[PBEsol+D3] trigonal Al9In2GeAs2Sb10 in P3m1, intermediate pair configuration (remark: doubtful: the moment doesn't fit the electron count, so bands are partly filled on this k-mesh): calculated electronic gap between occupied and empty levels = 0.000 eV
[HISS] orthorhombic AlRbS2 in Ama2, substitutional P impurity at the S site (P_S) (5-fold site), 1 in every 16 substituted: calculated electronic gap between occupied and empty levels = 2.503 eV, net magnetic moment of the simulation cell (spin only) = 1 μB, maximum local spin moment = 0.457 μB
[HSE06] monoclinic Zn3Cd3S2Se4 in Pm: calculated electronic gap between occupied and empty levels = 1.756 eV
[LDA] monoclinic In4S3Se3 in Pm, substitutional Ge impurity at the In site (Ge_In) (site 3 of 8), 1 in every 16 substituted: calculated electronic gap between occupied and empty levels = 0.000 eV